GGA-PBEsol predicts that tetragonal Au4Ti [I4/m, No. 87] has a lowest zone-center optical phonon frequency (negative if imaginary) of 72.36 cm-1.

PET-OMat-S (machine-learned potential) predicts that tetragonal PbV2 [I4/mmm, No. 139] (on the lattice of Ta2Pb) has a lowest zone-center optical phonon frequency (negative if imaginary) of 94.43 cm-1.

rVV10 predicts that cubic PdSrTe [F-43m, No. 216] has a lowest zone-center optical phonon frequency (negative if imaginary) of 70.16 cm-1.

GGA-PBEsol predicts that Sr2LaTaSe6 [R-3] (on the lattice of Ba2LaTaSe6) has a lowest zone-center optical phonon frequency (negative if imaginary) of 22.96 cm-1.

r2SCAN meta-GGA predicts that NaZnAsO4 [I-4] (+1% uniaxial strain along [100]) has a lowest zone-center optical phonon frequency (negative if imaginary) of 107.6 cm-1, a one-third of the trace of the high-frequency dielectric tensor of 2.757 and a directionally averaged long-wavelength refractive index of 1.661.

HISS+SOC gives cubic AuLa2Ge [Fm-3m, No. 225] a lowest zone-center optical phonon frequency (negative if imaginary) of 39.41 cm-1.

GGA-PBEsol predicts that tetragonal Na2Cs2SeTe [P4mm, No. 99] has a lowest zone-center optical phonon frequency (negative if imaginary) of 44.05 cm-1, a one-third of the trace of the high-frequency dielectric tensor of 4.378, a directionally averaged long-wavelength refractive index of 2.092 and a Δn (ne − no) of -0.021.

HSE06 hybrid DFT gives tetragonal KCsH2Br4 [I422, No. 97] (on the lattice of CsKH2Cl4) a lowest zone-center optical phonon frequency (negative if imaginary) of 17.83 cm-1.

PET-OMat-S (machine-learned potential) gives BaY2Si6 [R-3m] a lowest zone-center optical phonon frequency (negative if imaginary) of -60.35 cm-1.

GGA-PBEsol predicts that hexagonal TiZr2N [P63/mmc, No. 194] has a lowest zone-center optical phonon frequency (negative if imaginary) of 49.71 cm-1.

GGA-PBEsol gives cubic Ag7Ni [Fm-3m, No. 225] a lowest zone-center optical phonon frequency (negative if imaginary) of 58.86 cm-1, an e-ph coupling constant of 0.091 and an electron MFP at room temperature of 44.48 nm.

GGA-PBEsol gives monoclinic Y4SiSeS2 [P2/m, No. 10] a lowest zone-center optical phonon frequency (negative if imaginary) of 99.44 cm-1, an e-ph coupling constant of 0.316 and an electron MFP at room temperature of 8.870 nm.

GGA-PBEsol predicts that tetragonal Ru2SrGeAs [I4mm, No. 107] (+1% biaxial strain in the (001) plane) has a lowest zone-center optical phonon frequency (negative if imaginary) of 117.9 cm-1.

r2SCAN meta-GGA gives LN-type zinc metastannate (+1.5% uniaxial strain along [0001]) a lowest zone-center optical phonon frequency (negative if imaginary) of 105.9 cm-1, a one-third of the trace of the high-frequency dielectric tensor of 4.340 and a directionally averaged long-wavelength refractive index of 2.083.

GGA-PBEsol predicts that MgNiTh2N4 [Pmm2] (+3% shear strain between [001] and [100]) has a lowest zone-center optical phonon frequency (negative if imaginary) of 71.23 cm-1.

GGA-PBEsol predicts that monoclinic InNaK2I4 [P2/m, No. 10] (+1.5% uniaxial strain along [010], other dimensions held) has a lowest zone-center optical phonon frequency (negative if imaginary) of 25.44 cm-1, a one-third of the trace of the high-frequency dielectric tensor of 3.797 and a directionally averaged long-wavelength refractive index of 1.949.